First-principles data

With DD-PBE0 on HSE06 geometries, we obtain for Zn(Al)-Mg(Al) in wurtzite aluminium nitride (P63mc) (charge 0, spin 1, about Cs symmetry, nucleus: Al with 4 N at 1.88 to 1.89 Å, 1.88 Å from the atom with the most spin, mean of 2 alike) (remark: the isotropic part lacks core polarization) an isotropic ²⁷Al hyperfine coupling a of -12.5 MHz and an axial ²⁷Al hyperfine coupling b (A∥ = a + 2b) of 0.54 MHz.